First-principles data

- Na2BaAl4Si4O16 [Iba2]: r2SCAN meta-GGA c_V(298 K) 0.670 J/(g K)
- quartz-type GeO2: r2SCAN meta-GGA c_V(298 K) 0.498 J/(g K)
- orthorhombic CuInO5P [Pnma]: r2SCAN meta-GGA c_V(298 K) 0.480 J/(g K)
- monoclinic CeNa2K2O4 [C2/m]: r2SCAN meta-GGA c_V(298 K) 0.602 J/(g K)
- rhombohedral CaMnB2O6 [R-3]: r2SCAN+U c_V(298 K) 0.721 J/(g K)
- Cs2Sn(IO3)6 [R-3]: r2SCAN meta-GGA c_V(298 K) 0.369 J/(g K)
- orthorhombic CdAg2SiTe2Se2 [Fmm2]: r2SCAN+rVV10 c_V(298 K) 0.246 J/(g K)
- rhombohedral MoV2TiO6 [R3]: r2SCAN+U c_V(298 K) 0.557 J/(g K)
- CuInSiSe4 [I-4]: r2SCAN+rVV10 c_V(298 K) 0.310 J/(g K)
- tetragonal Sn3Ba4O10 [I4/mmm]: r2SCAN meta-GGA c_V(298 K) 0.333 J/(g K)
- K5Li2EuF10 [Pnma]: r2SCAN meta-GGA c_V(298 K) 0.719 J/(g K)
- monoclinic CuGdS2 [P21/c]: r2SCAN meta-GGA c_V(298 K) 0.326 J/(g K)
- Mg2TaVO6 [R3]: r2SCAN+U c_V(298 K) 0.498 J/(g K)
- orthorhombic CrCsO3Cl [Pnma]: r2SCAN meta-GGA c_V(298 K) 0.442 J/(g K)
- Ca(N3)2 [Fddd]: r2SCAN meta-GGA c_V(298 K) 0.937 J/(g K)
- cubic ordered Mg0.75Zn0.25Se [P-43m]: r2SCAN+rVV10 c_V(298 K) 0.406 J/(g K)
- tetragonal AlCuSiSe4 [I-4]: r2SCAN meta-GGA c_V(298 K) 0.364 J/(g K)
- triclinic Ga2MnSeS3 [P1]: r2SCAN meta-GGA c_V(298 K) 0.428 J/(g K)
- monoclinic PdNa2P2O7 [C2/c]: r2SCAN meta-GGA c_V(298 K) 0.624 J/(g K)
- monoclinic GeBr2F10 [P21/c]: r2SCAN+rVV10 c_V(298 K) 0.628 J/(g K)
- NiCoFeF6 [P42nm]: r2SCAN+U c_V(298 K) 0.664 J/(g K)
- rhombohedral MnMgO3 [R-3]: r2SCAN+U c_V(298 K) 0.688 J/(g K)
- Mg3Al2Se6 [R3]: r2SCAN+rVV10 c_V(298 K) 0.414 J/(g K)
- monoclinic WTi2O6 [C2/m]: r2SCAN+U c_V(298 K) 0.448 J/(g K)
- Ac2O2Se [P-3m1]: r2SCAN meta-GGA c_V(298 K) 0.201 J/(g K)
- orthorhombic Bi2CaS4 [Pnma]: r2SCAN+rVV10 c_V(298 K) 0.281 J/(g K)
- orthorhombic CrScMgS4 [Imma]: r2SCAN meta-GGA c_V(298 K) 0.618 J/(g K)
- cubic BiCs3Se3 [P213]: r2SCAN+rVV10 c_V(298 K) 0.203 J/(g K)
- rhombohedral ZnYAsO [R-3m]: r2SCAN meta-GGA c_V(298 K) 0.366 J/(g K)
- wurtz-stannite SnCdAg2S4: r2SCAN+rVV10 c_V(298 K) 0.321 J/(g K)
- monoclinic La2B8O15 [P2/c]: r2SCAN meta-GGA c_V(298 K) 0.536 J/(g K)
- Ba2SiTe2Se2 [P21/m]: r2SCAN+rVV10 c_V(298 K) 0.231 J/(g K)